Computed values

Calculations on orthorhombic Cu3Ni in Cmmm (ε_biax = -1.2% in the (100) plane) with LDA yield a density of states within about 0.2 eV of the Fermi energy of 0.500 states/eV per atom and a mean Fermi velocity ⟨vF⟩ of 4.977 10⁵ m/s.
Calculations on monoclinic Al4IrPt3 in Pm with MS2 yield a density of states within about 0.2 eV of the Fermi energy of 0.328 states/eV per atom.
Calculations on tetragonal Ge2Ni2Sr in I4/mmm with AM05 yield a density of states within about 0.2 eV of the Fermi energy of 0.648 states/eV per atom.
With PBEsol, we obtain for orthorhombic Cu3Pd3Si2 in Pmmm a density of states within about 0.2 eV of the Fermi energy of 0.537 states/eV per atom.